Computed values

| compound | system | functional | remark | isotropic ²⁷Al hyperfine coupling a [MHz] | axial ²⁷Al hyperfine coupling b (A∥ = a + 2b) [MHz] |
|---|---|---|---|---|---|
| alpha-alumina | Ni on the Al site, charge -1, spin 1, about C3 symmetry, nucleus: Al with 6 O at 1.83 to 2.01 Å, 2.76 Å from the atom with the most spin, mean of 3 alike | DFT-HSE06 | the isotropic part lacks core polarization | -1.46 | 0.87 |
| aluminum nitride (AlN) | Sc on the Al site paired with an Al vacancy, charge 0, spin 3/2, about Cs symmetry, nucleus: Al with 4 N at 1.87 to 1.89 Å, 1.87 Å from the atom with the most spin, mean of 2 alike, the lower in isotropic coupling's size of 2 such | DD-PBE0 on HSE06 geometries | the isotropic part lacks core polarization | -8.71 | 0.38 |